First-principles data

HSE06 run on paraguanajuatite (Bi₂Se₃), interstitial silver atom (remark: a lower state may be missing; this method missed its lab check) finished: highest thermodynamically stable charge state = 1 e, lowest stable charge state q = 0.00 e
HSE06 on r2SCAN geometries run on Si (space group Fd-3m), Tl on Si's site at the 90° Shockley partial, Burgers vector 1/6⟨112⟩, line along ⟨110⟩, glide plane (111), core structure: glide set, with the double-period reconstruction, one defect per 15.4 Å of line (remark: not checked against measurements) finished: most stable charge state at the dislocation core with the Fermi level at mid-gap = -1 e, thermodynamically stable defect charge state in bulk, midgap Fermi level = -1 e, charge transition level ε(0/-1) at the dislocation core, relative to the bulk VBM = 0.21 eV, charge transition level ε(0/-1) in the bulk, relative to the VBM = 0.20 eV
r2SCAN on r2SCAN+rVV10 geometries run on pristine β-Si₃N₄(0001), O atom (bonded to H and C, and to Si of the surface; donating an H bond to O) of intact adsorbed hexafluoroacetylacetone (enol), coverage 0.67 per nm² (remark: the surface is metastable, as it has a lower form; at best metastable, as a reacted form is lower) finished: Bader atomic charge q(O) in the electronic ground state = -1.33 e, Bader charge on core-ionised O, counting the hole's positive charge = -0.84 e, Bader electrons gained by the adsorbate upon core-hole creation (overestimates the charge transfer) = 0.38
ωB97X-D3(BJ) run on the gas-phase abstraction Rh(EtCp)(chd) + CH3 → Rh(cyclo[CH2CHCHCHCHCH])(EtCp) + CH4, chd: 1,3-cyclohexadiene finished: C–H interatomic distance for the bond that reacts in the first reactant = 1.11 Å, first-reactant Mayer bond order for the C–H bond that undergoes reaction = 0.94, first reactant's Hirshfeld charge on rhodium = 0.33 e, q_Hirshfeld(C) at the reaction site in the first reactant = -0.08 e